Simulation summary

crystal; space group; theory; remark; result
orthorhombic IrTa3W2CN3; #25; PBEsol; -; "shear modulus of elasticity 231 GPa; Young's modulus of elasticity 571 GPa"
Lu2MnMo2O12; Pbcn; r2SCAN; the magnetic order is undecided; magnetization M 0.06 μB/atom
tetragonal NbCuSi; #129; r2SCAN; -; bulk modulus B_0 195 GPa
cubic BaIr4Sb12; #204; r2SCAN+rVV10; -; "shear modulus of elasticity 48 GPa; Young's modulus of elasticity 124 GPa"